[GGA-PBEsol] LiZrCu4 in F-43m, +3% shear strain between [110] and [001]: calculated energy gap = 0.00 eV
[r2SCAN+SOC] L12 TaRh3, -1.2% uniaxial strain along [110]: calculated energy gap = 0.00 eV
[HISS] V2S3 in R-3c, No. 167, at 6 GPa: calculated energy gap = 0.00 eV
[DD-r2SCANH] La2LuAlO6 in R-3, No. 148: calculated energy gap = 7.09 eV
[HSE] dhcp Cu: calculated energy gap = 0.00 eV [measured: Cu (Fm-3m): band gap 0 eV (a metal, no gap)]
[DFT-LDA] Ba3ZrTi2O9 in P-3m1: calculated energy gap = 2.07 eV
[HSE] ZnHg3TeSe3 in Cm: calculated energy gap = 0.36 eV
[optB88-vdW] AuPd5As in P4/mmm: calculated energy gap = 0.00 eV
[HISS] Zr4CuGa in I422: calculated energy gap = 0.00 eV
[optB86b-vdW] TaPt in Cmcm, No. 63, +1.5% biaxial strain in the (010) plane: calculated energy gap = 0.00 eV [measured: unstrained TaPt (phase not stated): band gap 0 eV (a metal, no gap)]
[r²SCAN] LiCu2BiS4 in I-42m, No. 121, +0.75% biaxial strain in the (001) plane: calculated energy gap = 0.00 eV
[HSE06+D3(BJ)] 1T-VTe2 in P-3m1, No. 164, -3% biaxial strain in the (0001) plane: calculated energy gap = 0.00 eV
[PBEsol+D3(BJ)] BaSr2O3 in P-3m1, No. 164: calculated energy gap = 2.64 eV
[HSE] HfNbCSn in P-6m2, on the lattice of VNbCSn: calculated energy gap = 0.00 eV
[GW (G0W0 from PBE)] RbScGeCl6 in P312, No. 149: calculated energy gap = 5.81 eV
[HSE] NaAg4Cl5 in I4/mmm, No. 139, +1.5% uniaxial strain along [001]: calculated energy gap = 2.59 eV
[HSE] TaVC in Cm, No. 8: calculated energy gap = 0.00 eV
[HSE12s+SOC] SrAuCuSi2 in I-4m2: calculated energy gap = 0.00 eV
[TASK] Nb3S3SeTe2 in Cm, No. 8: calculated energy gap = 0.00 eV
[HSE] TiPdCuAu in I-4m2, No. 119: calculated energy gap = 0.00 eV
[RS-DDH] PInO3 in Cmc2_1, No. 36: calculated energy gap = 4.86 eV
[HSE] ordered Ba0.25Sr0.5Ca0.25Se in P2/m, No. 10, -1% uniaxial strain along [100]: calculated energy gap = 2.92 eV
[HSE] Pb2CaAsBr2Cl in P4/mmm: calculated energy gap = 0.00 eV
[GGA-PBEsol] Sr4SnTe5 in I4/mmm, No. 139: calculated energy gap = 0.82 eV